Computed values

According to r2SCAN-D4/SMD//B3LYP-D4, the aqueous peroxyacetic-acid/HF oxidation of the Ge-Si bond in GeH₂(OH)-SiH₃ (a SiGe cluster model) (stepwise oxidation mechanism, with 3 additional explicit waters, etchant as a preformed complex at 1 M) (remark: this method missed its lab check; the change with temperature is unreliable; ωB97M-V's barriers for Ge and SiGe are far above those from measured etch rates) has a log10(k_Eyring/s⁻¹) per bond at 80 °C with 1 mol/L pre-associated etchant of -0.9.
At the hybrid DFT (HSE06) level, Sc on Hf's site next to a vacancy of O in HfZrO4 (Pc) (on the O site with 2 Hf + 2 Zr neighbours at a mean 2.19 Å, net spin 0 μB at charge -1 and 1 μB at charge -2) (remark: the pair isn't bound at some charges; the host also self-traps holes; such energies were too low in their lab check) shows a classical (Franck-Condon) emission energy for radiative hole capture at charge -2 of 4.51 eV.
According to r2SCAN+rVV10, a ferroelectric o-phase (Pca21) Hf₀.₅Zr₀.₅O₂ (001) layer between two grounded Ti-terminated TiN (111) contacts (8 cation planes thick, ordered alloy, rock-salt TiN strained to fit the film, abrupt single-domain model, polarization counted from cubic fluorite, with W in place of the metal of the electrode's first plane at its top interface, polarized away from the top interface, at the interface that the polarization points toward) (remark: not checked against measurements; the film became distorted at an interface; the film reconstructed here) has an areal density of contacts between zirconium in the film and titanium in the electrode of 13.9 per nm², a minimum d(Zr–Ti) across the interface (film Zr, electrode Ti) of 2.88 angstrom and an average Zr–Ti contact length (Zr in the film, Ti in the electrode) of 3.37 angstrom.
According to HSE06-D3(BJ)//r2SCAN+rVV10, the etch step *Ga + *OH + HF(g) → *Ga-F + H2O(g) (HF turning OH into H2O; once the site has reacted with 1 HF) on pristine β-Ga₂O₃(010) (1.37 nm² slab model) (remark: not checked against measurements; includes a rearrangement after desorption; the surface is metastable, as it has a lower form) has an energy required to desorb the volatile reaction product of 1.67 eV.
At the r2SCAN+rVV10//rev-vdW-DF2 level, Si₂H₆* → SiH₃SiH₂* + H* over Si-terminated Mo₃Si(110) in the presence of 3.7 N(CH₃)₂ per nm² (lateral cell area: 1.35 nm²) (remark: the same calculation in rev-vdW-DF2 missed its lab check on clean surfaces' barriers; the layer rearranges into a higher form than its reference, and a lower one may exist; an adsorbate has partly split; an adsorbed state may be short-lived; the saddle has no imaginary mode on a rigid slab; the search may have missed a lower arrangement of the layer) shows an activation energy from the adsorbed reactant of 0.14 eV.
At the DD-RSH-CAM level, indium substituting for magnesium in MgZnO₂ (Pmc2₁) (alloy with ordered site occupancies) (remark: a lower state may be missing; this method missed its lab check on levels) shows a zero-phonon transition energy for hole capture by the q = 0 defect of 5.33 eV, a Franck–Condon shift for hole capture at charge 0 of 0.45 eV, a mean energy of the phonons coupled to hole capture by a centre of charge 0 of 71 meV, a lower limit of the Huang-Rhys parameter for hole capture at q = 0 of 6.3, a classical NMP hole-capture barrier (initial charge state 0) of 13.32 eV and an emission peak energy for radiative hole capture in charge state 0 of 4.88 eV.
At the rev-vdW-DF2 level, the reaction W(C6H6)2(g) + 6 H2O2(g) → W(s) + C6H6(g) + 6 CO2(g) + 9 H2(g) (remark: this method missed its lab check, putting depositions too far uphill) shows an electronic reaction energy ΔEr of -17.60 eV, a free energy change of the reaction at 200 °C, 1 bar of each gas of -24.42 eV, a free energy change of the reaction at 300 °C, 1 bar of each gas of -25.50 eV and a free energy change of the reaction at 400 °C, 1 bar of each gas of -26.58 eV.
According to r2SCAN on HSE06 geometries, Li on Zn's site next to interstitial F in InGaZnO4 (P2/m) (Ga and Zn ordered in rows, charge -1, spin 1/2, about C1 symmetry, nucleus: Zn with 5 O at 1.97 to 2.12 Å, 2.12 Å from the atom with the most spin) (remark: the isotropic part lacks core polarization) has an isotropic hyperfine coupling constant of ⁶⁷Zn of -19.6 MHz and a b(⁶⁷Zn) (hyperfine convention A∥ = a + 2b) of 1.71 MHz.
At the RPBE on r2SCAN geometries level, gold substituting for carbon in Ti₂CN (I4₁/amd) (alloy with ordered site occupancies) (remark: not checked against measurements) shows an Au impurity formation energy, referenced to bulk Au and diamond of 5.63 eV.
According to RPBE//rev-vdW-DF2, the reaction Ti(CH3CH(CH3)O)4(g) + 5 AlH(CH3)2(g) → TiAl(s) + 4 Al(CH3CH(CH3)O)(CH3)2(g) + 3/2 H2(g) + 2 CH4(g) (remark: this method missed its lab check, putting depositions too far uphill) has an electronic reaction energy ΔEr of -3.47 eV, a free energy change of the reaction at 200 °C, 1 bar of each gas of -3.62 eV, a free energy change of the reaction at 300 °C, 1 bar of each gas of -3.71 eV and a free energy change of the reaction at 400 °C, 1 bar of each gas of -3.79 eV.
At the G0W0@ωB97X-D3(BJ)//ωB97X-D3(BJ) level, gaseous BF3(NCMe) (name: (acetonitrile)trifluoroboron) shows a binding energy of occupied level 1, counted from the highest, with levels of like energy grouped of 13.8 eV, a binding energy of occupied level 2, counted from the highest, with levels of like energy grouped of 14.0 eV, a binding energy of occupied level 3, counted from the highest, with levels of like energy grouped of 14.4 eV, a binding energy of occupied level 4, counted from the highest, with levels of like energy grouped of 14.8 eV, a binding energy of occupied level 5, counted from the highest, with levels of like energy grouped of 15.0 eV and a binding energy of occupied level 6, counted from the highest, with levels of like energy grouped of 17.6 eV.
At the DD-r2SCAN level, P on Si's site next to P on Si's site in beta-Si3N4 (P63/m) (net spin 1 μB at charge -1 and 0 μB at charge -2) (remark: it has rearranged away from the named sites; one charge is never the lowest (negative U)) shows a (-1/-2) level relative to the valence band maximum of 4.92 eV and a (-1/-2) level's depth below the conduction band minimum of 2.03 eV.
According to DFT (r2SCAN), an O atom (bonded to 1 Ga and 2 Zn; 3.64 Å from the defect) at interstitial H (charge -1; as a hydroxyl; nearest metals Ga at 2.6 Å, In at 2.7 Å, In at 2.7 Å, Zn at 2.8 Å and Zn at 2.8 Å) in amorphous In-Ga-Zn oxide (In:Ga:Zn = 3:1:2) (remark: such values missed their lab check; a learned potential made the glass; metals trap two of the electrons, and in HSE06 such forms are almost never as stable as charge +1; includes a lasting rearrangement of the glass) has a nuclear quadrupole coupling constant C_Q of ¹⁷O of 4.82 MHz and an asymmetry parameter η of the electric field gradient tensor of 0.21.
According to ωB97M(2) with measured sublimation enthalpies, the reaction Ru(tmm)(CO)3(g) + 11 H2O(g) → Ru(s) + 7 CO2(g) + 14 H2(g) (tmm: trimethylenemethane) (remark: the same calculation in ωB97M-V missed its lab check) has a reaction enthalpy at 298 K of 3.36 eV.
At the DFT (r2SCAN) level, an unsupported Ø 0.81 nm nanowire with [110] axial orientation, made of Mo₃Al (Pm-3n) (periodic Al₆Mo₁₈ cell of 24 atoms, current parallel to the wire, at 300 K) (remark: not checked against measurements; magnetic here, unlike the bulk, perhaps spuriously; functionals differ widely on its moments; its moments gain little, and may vanish with more k-points; very sensitive to the Fermi level) shows a ballistic conductance of 1.34 G₀, a ballistic conductance normalised to cross-sectional area of 0.200 ×10¹⁵ S/m², a ballistic conductance per unit area normalised by its bulk value of 0.403, a fraction of bulk conductivity at the same constant scattering time of 0.0982 and a relative contribution of the majority spin channel to the total ballistic conductance of 42 %.
According to DFT (r2SCAN), Rh migration by the interstitial mechanism in TaSi2 (P6222) (remark: not checked against measurements) has a diffusion barrier along [100] of 1.92 eV, a barrier to long-range 3D migration of 2.24 eV and a dissolution energy of Rh at the rate-limiting saddle point (reference: bulk rhodium) of 4.15 eV.
According to hybrid DFT (HSE06), V_O near the Al₂O₃/InP(001) interface (In-terminated InP) (0.7 Å into the amorphous Al2O3 from interface 2, the lower cation-terminated (001) face of InP against Al2O3, at a site bonded to 2 Al + 1 In) (remark: one site in one model; a metastable level; a lower structure may be missing; this method missed its lab check) has a +2/+1 trap level above the InP valence band edge of 0.42 eV, a thermodynamic transition level (+2/+1), energy below the conduction band edge of InP of 0.90 eV, a thermodynamic transition level ε(+2/+1) relative to the valence band maximum of amorphous Al₂O₃ of 1.76 eV and an Ec − E(+2/+1), amorphous Al₂O₃ of 3.68 eV.
According to DFT (r2SCAN), a Ga atom (bonded to 4 O; 3.86 Å from the defect) at interstitial H (charge -1; as H on metal; nearest metals Ga at 1.5 Å, In at 2.5 Å, Ga at 2.8 Å, Ga at 2.9 Å and Ga at 3.2 Å) in amorphous InGaO_x (In/Ga = 1/5) (remark: such values missed their lab check; a learned potential made the glass; usually not the lowest form at this charge) has a ⁷¹Ga quadrupolar coupling constant C_Q of -22.0 MHz and an asymmetry parameter η of the electric field gradient tensor of 0.89.
At the r2SCAN ΔSCF level, an O atom (neighbours Zn at 1.94 Å (which has 5 O), In at 1.98 Å (6 O), In at 2.03 Å (6 O); 2.8 Å from the defect) at interstitial H (charge -1; as H on metal; nearest metals Ga at 1.6 Å, Zn at 1.9 Å, Zn at 3.1 Å, In at 3.2 Å and In at 3.3 Å) in amorphous In-Ga-Zn oxide (In:Ga:Zn = 2:1:3) (remark: not checked against measurements; a learned potential made the glass; usually not the lowest form at this charge; includes a lasting rearrangement of the glass; without the cell's charged background, about 0.2 eV higher per unit of positive charge) shows an O 1s core-level binding energy shift relative to the O average in the defect-free film of -0.71 eV.
At the LAK on r2SCAN geometries level, an In atom (with a share of the trapped electrons; neighbours O at 2.03, 2.10, 2.26 and 2.52 Å; nearest metal In at 2.85 Å; 1.89 Å from the defect) at an O vacancy (charge 0; the missing O was bonded to 4 In; nearest metals In at 1.8 Å, In at 1.9 Å, In at 2.3 Å, In at 2.8 Å and Zn at 3.8 Å) in amorphous multicomponent oxide with In, Ga and Zn cations in a mole ratio of 3:1:1 (remark: such values missed their lab check, which had only other elements; a learned potential made the glass; the structure isn't a minimum in HSE06; includes a lasting rearrangement of the glass; the sign means little, as η is near 1) shows an indium-115 quadrupolar coupling C_Q of -270 MHz and an asymmetry parameter η of the electric field gradient tensor of 0.96.
At the DFT (r2SCAN) level, a free-standing 0.69 nm thick (111) film of AuAl2 (Fm-3m) (6 atomic layers, both faces Al-terminated and cut 0.87 Å above the next Au layer) shows a N(EF) of 0.635 states/(eV atom).
At the r2SCAN ΔSCF on HSE06+D3(BJ) geometries level, an added S atom (bonded to 3 Al at 2.23 to 2.38 Å; 1.0 Å into the amorphous Al2O3 from the interface) at S on O's site (charge 0; 1.0 Å into the amorphous Al2O3 from the interface) in a stack of amorphous Al₂O₃ film on a monolayer of MoS₂ (remark: atoms' shifts narrowly missed their lab check; one small model of the interface; includes this model's interface dipole) shows a S 2p CLS referenced to the mean line inside the monolayer MoS₂ without the defect of -1.79 eV.
At the DFT (LDA) level, wurtzite-type AlN with lithium substituted on 8.33% and tantalum on 8.33% of the cation sites (zero stress, one Al₄₀Li₄Ta₄N₄₈ SQS supercell, coherent switching path through the planar layered-hexagonal structure) (remark: the same calculation in r2SCAN+rVV10 missed its lab check; real films switch at far lower fields) shows an ideal coercive field from the steepest point of the switching energy profile, forward of 9.4 MV/cm and an intrinsic Ec from the steepest slope of the path (backward) of 10.0 MV/cm.
At the r2SCAN+rVV10 with HSE06 band edges level, gold substituting for antimony in orthorhombic Sb₂S₃ (at the 4c position, 6 × S at ⟨d⟩ = 2.84 Å) (remark: a charge may not be stable; a further charge may be stable) shows a highest stable charge state of 2 e.